Simulation summary

Q: What does PBEsol give for AlBaGe [P63/mmc, no. 194]?
A: The Allen–Dynes logarithmic average frequency is 7.2 meV, the London magnetic penetration depth of the defect-free crystal is 83 nm, the ξ_clean is 45 nm, the superconducting gap variation over the Fermi surface is 32 % and the electron–phonon coupling constant times mean square phonon energy is 139 meV².

Task: estimate the r2SCAN+rVV10 result for Co2Fe2Ge3Li2Ti3 [Imm2, no. 44].
Answer: K0 175 GPa

Task: estimate the r2SCAN+U result for O6Pt2Ti [P42/mnm, no. 136].
Answer: shear modulus 85 GPa and elastic modulus (E) 229 GPa

Task: estimate the HSE06 result for Li3Ti4SbO12 [R3].
Answer: calculated minimum direct energy gap 4.64 eV and calculated band-gap energy (incl. SOC) 4.49 eV